Simulation summary

Si on Ba's site in tetragonal BaTiO3 in P4mm was studied in r2SCAN with HSE06 band edges (remark: the perfect host is probably unstable at 0 K; the host's gap is unsure), where its (+2/+1) CTL above the VBM equals 2.78 eV, its (+2/+1) CTL below the CBM equals 0.52 eV, its (+1/0) CTL above the VBM equals 3.25 eV and its (+1/0) CTL below the CBM equals 0.06 eV.
Within HISS, a complex of a vacancy on the Si sublattice and a F atom occupying a C lattice site in 4H-silicon carbide in P63mc (on a hexagonal C lattice site and a quasi-cubic Si lattice site, total spin moment 1 μB in the 0 charge state and 0 μB in the -1 charge state) (remark: this method missed its lab check) is found to have a (0/-1) CTL above the VBM of 2.40 eV and a (0/-1) CTL below the CBM of 1.28 eV.
Within HSE06, Cl on Ge's site in diamond-cubic Ge in Fd-3m (remark: an unsure finite-size correction; spin-orbit coupling matters here, and is left out; a charge may not be stable; not converged with the cell's size; this method missed its lab check) is found to have a (0/-1) CTL above the VBM of 0.43 eV and a (0/-1) CTL below the CBM of 0.33 eV.
Within r²SCAN, Ag on Al's site in wurtzite AlN in P63mc (in its lowest form at each charge) (remark: not checked against measurements) is found to have a (-1/-2) CTL above the VBM of 2.08 eV, a pressure dependence of the (-1/-2) level above E_V, d(E_T − E_V)/dP of 10 meV/GPa and a pressure coefficient of the (-1/-2) transition level relative to the conduction band, as depth below the CBM of 32 meV/GPa.
Within r2SCAN with HSE06 band edges, interstitial N in hexagonal La2O3 in P-3m1 (remark: a lower state may be missing; the guest may have taken a host atom's site; r2SCAN misplaces the host's 4f levels; the host's gap may be too narrow) is found to have a (-1/-3) CTL above the VBM of 3.15 eV and a (-1/-3) CTL below the CBM of 2.14 eV.
Within r2SCAN with HSE06 band edges + a polaron self-interaction correction, a Hf atom occupying a Si lattice site in α-quartz silica (remark: spin-orbit coupling matters here, and is left out; less sure for a partly filled d or f shell; the host's gap may be too narrow) is found to have a (+1/0) CTL above the VBM of 0.83 eV and a (+1/0) CTL below the CBM of 6.96 eV.
The As interstitial in monoclinic zirconia in P21/c was studied in G0W0@r2SCAN + r2SCAN relaxation energies (remark: a lower state may be missing; an unsure finite-size correction; the host's gap may be too narrow; not converged with the cell's size; not checked against measurements), where its (+5/+3) CTL above the VBM equals 1.21 eV.
A complex of a N atom occupying an O lattice site and a F atom occupying an O lattice site in polar orthorhombic hafnium oxide in Pca21 (ground-state configuration in each charge state) was studied in r²SCAN (remark: its two charges lie on unlike sites or axes; not checked against measurements), where its (0/-2) CTL above the VBM equals 4.84 eV, its pressure dependence of the (0/-2) level above E_V, d(E_T − E_V)/dP equals 18 meV/GPa and its pressure coefficient of the (0/-2) transition level relative to the conduction band, as depth below the CBM equals -7 meV/GPa.
A Zr atom occupying an Y lattice site in cubic yttrium oxide in Ia-3 (substitutional site 8a, coordination number 6 with O ligands, mean bond length at the site 2.28 Å) was studied in DD-RSH-CAM (remark: less sure for a partly filled d or f shell; a lower state may be missing; the host's gap may be too wide; this method missed its lab check), where its (+1/0) CTL above the VBM equals 6.12 eV and its (+1/0) CTL below the CBM equals 0.96 eV.
Interstitial N in InGaZnO4 in P2/m (with its cations ordered, net spin 0 μB at charge +3 and 1 μB at charge +2) was studied in HSE06 (remark: an unsure charge correction), where its (+3/+2) CTL above the VBM equals 0.94 eV and its (+3/+2) CTL below the CBM equals 2.08 eV.
The Cu interstitial in magnesium aluminate spinel was studied in HSE06 (remark: a lower state may be missing; less sure for a partly filled d or f shell; the host's gap may be too narrow; this method missed its lab check), where its (+2/+1) CTL above the VBM equals 2.37 eV and its (+2/+1) CTL below the CBM equals 4.81 eV.
A Hf atom occupying a Li lattice site in ferroelectric lithium niobate was studied in DD-RSH-CAM (remark: spin-orbit coupling matters here, and is left out; less sure for a partly filled d or f shell), where its (+3/+2) CTL above the VBM equals 4.97 eV and its (+3/+2) CTL below the CBM equals 1.32 eV.
A P atom occupying a Si lattice site in zircon-type hafnium silicate (spin magnetic moments of 1 and 0 μB in charge states -2 and -3, respectively) was studied in HSE06 (remark: one charge is never the lowest (negative U); it has rearranged away from the named sites), where its (-2/-3) CTL above the VBM equals 5.80 eV and its (-2/-3) CTL below the CBM equals 1.44 eV.
K on Ga's site in wurtzite GaN in P63mc (net spin 1 μB at charge +1 and 2 μB at charge 0) was studied in HSE06 (remark: the spin is unsure; may be a broken-symmetry spin state), where its (+1/0) CTL above the VBM equals 0.74 eV and its (+1/0) CTL below the CBM equals 2.48 eV.
The Na interstitial in hexagonal boron nitride was studied in HSE06 (remark: a lower state may be missing; the host's gap may be too narrow; this method missed its lab check), where its (+1/0) CTL above the VBM equals 5.26 eV and its (+1/0) CTL below the CBM equals 0.25 eV.
Within r2SCAN with HSE06 band edges, the P interstitial in triclinic HZO in P-1 (chemically ordered alloy) (remark: a lower state may be missing; an unsure finite-size correction; the host's gap may be too narrow) is found to have a (+5/+3) CTL above the VBM of 1.80 eV and a (+5/+3) CTL below the CBM of 3.58 eV.
A Nb atom occupying a W lattice site in 2H-tungsten disulfide was studied in DD-RSH-CAM (remark: may be too deep; less sure for a partly filled d or f shell; this method missed its lab check), where its (0/-1) CTL above the VBM equals 0.16 eV and its (0/-1) CTL below the CBM equals 1.46 eV.
Within r2SCAN+rVV10+SOC, substitutional defect Si_Sn in an unsupported 1T-SnSe2 sheet one monolayer thick (remark: such values missed their lab check) is found to have a (+2/0) CTL above the VBM of -0.24 eV, a (+2/0) CTL below the CBM of 1.32 eV and a CTL (+2/0) w.r.t. vacuum of -6.53 eV.
Interstitial Ru in 2H-MoSe2 in P63/mmc was studied in HSE06 (remark: a lower state may be missing; less sure for a partly filled d or f shell; this method missed its lab check), where its (0/-1) CTL above the VBM equals 0.96 eV and its (0/-1) CTL below the CBM equals 0.45 eV.
Within G0W0@r2SCAN + r2SCAN relaxation energies, a Br atom occupying an As lattice site in aluminum arsenide (remark: not converged with the cell's size; not checked against measurements) is found to have a (+2/+1) CTL above the VBM of 1.76 eV and a (+1/0) CTL above the VBM of 1.95 eV.
Rh-for-W substitution in a freestanding 2H-phase WSe2 monolayer was studied in rev-vdW-DF2 (remark: such values missed their lab check), where its (+2/+1) CTL above the VBM equals -0.56 eV, its (+2/+1) CTL below the CBM equals 2.16 eV, its CTL (+2/+1) w.r.t. vacuum equals -5.87 eV, its (+1/0) CTL above the VBM equals 0.45 eV, its (+1/0) CTL below the CBM equals 1.15 eV and its CTL (+1/0) w.r.t. vacuum equals -4.87 eV.
Within HSE06, a vacancy of Si in β-Si3N4 in P63/m (net spin 0 μB at charge -2 and 1 μB at charge -3) is found to have a (-2/-3) CTL above the VBM of 3.04 eV and a (-2/-3) CTL below the CBM of 2.73 eV.
Within HSE06, in-plane Mo_S + V_S pair in a suspended 2H-MoS2 monolayer (remark: such values missed their lab check) is found to have a (+1/0) CTL above the VBM of 0.48 eV, a (+1/0) CTL below the CBM of 1.74 eV, a CTL (+1/0) w.r.t. vacuum of -5.89 eV, a (0/-1) CTL above the VBM of 1.67 eV, a (0/-1) CTL below the CBM of 0.55 eV and a CTL (0/-1) w.r.t. vacuum of -4.70 eV.
Within HSE06, a Ta atom occupying a Si lattice site in zinc-blende GeSi (ordered alloy, total magnetic moment 0 μB for q = +1 and 1 μB for q = 0, metastable configuration for q = +1) is found to have a (+1/0) CTL above the VBM of 0.10 eV and a (+1/0) CTL below the CBM of 0.99 eV.
substitutional defect Ge_Sn in an unsupported 1T-SnS2 sheet one monolayer thick was studied in rev-vdW-DF2 (remark: such values missed their lab check), where its (+2/0) CTL above the VBM equals -0.18 eV, its (+2/0) CTL below the CBM equals 1.67 eV and its CTL (+2/0) w.r.t. vacuum equals -7.13 eV.
An O interstitial in magnesium oxide (ground-state configuration in each charge state) was studied in DD-r2SCAN (remark: not checked against measurements), where its (+1/0) CTL above the VBM equals 1.51 eV, its pressure dependence of the (+1/0) level above E_V, d(E_T − E_V)/dP equals 1 meV/GPa and its pressure coefficient of the (+1/0) transition level relative to the conduction band, as depth below the CBM equals 63 meV/GPa.
A Re atom occupying a Zn lattice site in zinc telluride was studied in r2SCAN+rVV10 with HSE06 band edges (remark: spin-orbit coupling matters here, and is left out; less sure for a partly filled d or f shell; a charge may not be stable), where its (+2/+1) CTL above the VBM equals 0.10 eV, its (+2/+1) CTL below the CBM equals 2.22 eV, its (0/-1) CTL above the VBM equals 1.85 eV, its (0/-1) CTL below the CBM equals 0.48 eV, its (-1/-2) CTL above the VBM equals 1.97 eV and its (-1/-2) CTL below the CBM equals 0.35 eV.
Within r2SCAN with HSE06 band edges, Hf on a lattice site in diamond (carbon) (remark: spin-orbit coupling matters here, and is left out; less sure for a partly filled d or f shell; the host's gap may be too narrow) is found to have a (+1/0) CTL above the VBM of 0.72 eV and a (+1/0) CTL below the CBM of 4.57 eV.
an extra Ga atom in amorphous AlN (mean over cells' lowest sites) was studied in PBEsol on r2SCAN geometries (remark: not checked against measurements; a learned potential made the glass), where its (+3/+1) CTL above the VBM equals 0.70 eV.
A Sn-vacancy complex in silicon (spin magnetic moments of 2 and 1 μB in charge states 0 and -1, respectively) was studied in HISS (remark: it has rearranged away from the named sites; the spin is unsure; this method missed its lab check), where its (0/-1) CTL above the VBM equals 0.93 eV and its (0/-1) CTL below the CBM equals 0.48 eV.
Within r2SCAN with HSE06 band edges, an In atom occupying an Al lattice site in monoclinic Al7BN8 in Cm (chemically ordered alloy, 4b site, 4 N neighbors, mean bond length 1.90 Å) (remark: the host's gap may be too narrow) is found to have a (+2/0) CTL above the VBM of 0.34 eV and a (+2/0) CTL below the CBM of 4.75 eV.
Within r2SCAN with HSE06 band edges, a Cr atom occupying a Ga lattice site in CuAu-ordered AlAs2Ga (chemically ordered alloy) (remark: less sure for a partly filled d or f shell; a charge may not be stable; this method missed its lab check) is found to have a (-1/-2) CTL above the VBM of 1.73 eV and a (-1/-2) CTL below the CBM of 0.12 eV.